According to PBEsol on r2SCAN+rVV10 geometries, a free-standing (001) film of 6 cation layers cut from polar orthorhombic (Pca21) Hf0.5Zr0.5O2 (polar axis c, Hf and Zr in alternate planes, with 2 NH3 taken up on each face per 26 Å² cell, faces named by its polarization as cut) (remark: not checked against measurements; the film left that phase as it relaxed, and what it became depends on the search; sensitive to the arrangement of H) has a vacuum level at the polarization's positive face minus that at its negative face of -0.01 eV. At the LDA on r2SCAN+rVV10 geometries level, a free-standing (001) slab of polar orthorhombic (Pca21) ZrO₂ with 8 cation layers (polar axis ∥ c, H₂O coverage of 2 per 27 Å² cell on each face, face signs from as-cut P) (remark: not checked against measurements; the film left that phase as it relaxed, and what it became depends on the search; sensitive to the arrangement of H) shows a vacuum level at the polarization's positive face minus that at its negative face of 0.00 eV.